Calculated properties

A Cl atom (bonded to B, and to 2 Hf of the surface; one of 2 alike) of intact adsorbed BCl3 on bare (001) surface of monoclinic HfO₂ (adsorbed at an areal density of 0.95/nm²) was studied in r2SCAN ΔSCF on r2SCAN+rVV10 geometries (remark: its lab check passed, but had no case like this; the surface is metastable, as it has a lower form; at best metastable, as a reacted form is lower; a bond of the surface opens), where its EB(Cl 2p3/2) (adsorbate-free surface E_vac = 0, calibrated to one experimental line) equals 205.21 eV.

A Cl atom (bonded to Mo; Cl-Mo 2.29 Å) of intact adsorbed MoOCl4 on bare (1̄11) surface of monoclinic ZrO₂ (adsorbed at an areal density of 0.75/nm²) was studied in PBEsol ΔSCF on r2SCAN+rVV10 geometries (remark: its lab check passed, but had no case like this; partly dissociated, with a bond stretched by over 18%; less sure, as electrons probably drifted into a level that the hole pulls down), where its EB(Cl 2p3/2) (adsorbate-free surface E_vac = 0, calibrated to one experimental line) equals 203.62 eV.

Within PBEsol ΔSCF on r2SCAN+rVV10 geometries, a Cl atom (in Cl4W; bonded to W, and to 2 Co of the surface; Cl-W 2.40 Å, Cl-surface Co 2.53 to 2.61 Å) of reacted WCl6 (split into Cl4W (on Co) and 2 × Cl (on Co)) on uncovered (0001) face of cobalt (adsorbed at an areal density of 1.19/nm²) (remark: its lab check passed, but had no case like this; other products may be lower) is found to have a Cl 2p3/2 binding energy (referenced to the Fermi level, calibrated to one measured line) of 198.92 eV.

Within PBEsol ΔSCF on r2SCAN+rVV10 geometries, a Cl atom (bonded to Ga; one of 3 alike) of intact adsorbed GaCl3 on Si(100)-(2×1), with one OH and one H on each dimer, and every OH on the same side of the row (coverage 0.85 per nm²) (remark: its lab check passed, but had no case like this; the surface is metastable, as it has a lower form) is found to have an EB(Cl 2p3/2) (adsorbate-free surface E_vac = 0, calibrated to one experimental line) of 203.55 eV.

Within PBEsol ΔSCF on r2SCAN+rVV10 geometries, a Cl atom (bonded to 3 Ta of the surface; one of 2 alike) of reacted HfCl4 (split into Cl2Hf (on Ta) and 2 × Cl (on Ta)) on bare θ-TaN(0001), ending in Ta (coverage 1.12 per nm²) (remark: its lab check passed, but had no case like this; the surface is metastable, as it has a lower form; other products may be lower) is found to have a Cl 2p3/2 binding energy (referenced to the Fermi level, calibrated to one measured line) of 200.35 eV.

A Cl atom (bonded to Si, and to La of the surface) of intact adsorbed SiMe3Cl on La₂O₃(0001) (hexagonal phase, clean surface) (adsorbed at an areal density of 0.83/nm²) was studied in r2SCAN ΔSCF on r2SCAN+rVV10 geometries (remark: its lab check passed, but had no case like this; at best metastable, as a reacted form is lower; a little less sure, as it converged slowly), where its EB(Cl 2p3/2) (adsorbate-free surface E_vac = 0, calibrated to one experimental line) equals 204.78 eV.

A Cl atom (in Cl5Si2; bonded to Si; Cl-Si 2.08 Å) of reacted Si2Cl6 (split into Cl5Si2 (on Ge) and Cl (on Ge)) on pristine p(2×2)-reconstructed Ge(100) with buckled dimers (adsorbed at an areal density of 0.78/nm²) was studied in PBEsol ΔSCF on r2SCAN+rVV10 geometries (remark: its lab check passed, but had no case like this; other products may be lower), where its EB(Cl 2p3/2) (adsorbate-free surface E_vac = 0, calibrated to one experimental line) equals 204.79 eV.

Within r2SCAN ΔSCF on r2SCAN+rVV10 geometries, a Cl atom (bonded to Al; accepting 2 H bonds from N) of intact adsorbed AlMe2Cl on fully NH-covered TiN(111), with NH on the N sites that continue the bulk lattice (adsorbed at an areal density of 1.08/nm²) (remark: its lab check passed, but had no case like this; an idealized termination; a bond of the surface opens; the hole is probably overscreened in this small cell) is found to have a Cl 2p3/2 binding energy (referenced to the Fermi level, calibrated to one measured line) of 198.84 eV.

A Cl atom (in Cl2MoO; bonded to Mo, and to Cu of the surface; one of 2 alike) of the adsorbed product of the step MoO2Cl2 → MoOCl2* + O* on bare Cu(111) (coverage 1.14 per nm²) was studied in RPBE ΔSCF on r2SCAN+rVV10 geometries (remark: its lab check passed, but had no case like this; not fully relaxed in its magnetic state; the product may have lower forms), where its Cl 2p3/2 binding energy (referenced to the Fermi level, calibrated to one measured line) equals 198.82 eV.

A Cl atom (in Cl4W; bonded to W, and to Ni of the surface; Cl-W 2.35 Å, Cl-surface Ni 2.43 Å) of reacted WCl5 (split into Cl4W (on Ni and Si) and Cl (on Si)) on bare (010) surface of NiSi (space group Pnma, b < a and b < c) (adsorbed at an areal density of 0.89/nm²) was studied in RPBE ΔSCF on r2SCAN+rVV10 geometries (remark: its lab check passed, but had no case like this; the thin slab distorts; the surface is metastable, as it has a lower form; other products may be lower), where its Cl 2p3/2 binding energy (referenced to the Fermi level, calibrated to one measured line) equals 198.62 eV.

A Cl atom (bonded to Zr; 1.7 Å above the adsorbate-free surface's top heavy atom) of intact adsorbed ZrCl4 on bare amorphous Al2O3 (coverage 0.90 per nm²) was studied in r2SCAN ΔSCF on r2SCAN+rVV10 geometries (remark: its lab check passed, but had no case like this; one small patch, and a learned potential made the glass; at best metastable, as a reacted form is lower), where its EB(Cl 2p3/2) (adsorbate-free surface E_vac = 0, calibrated to one experimental line) equals 204.69 eV.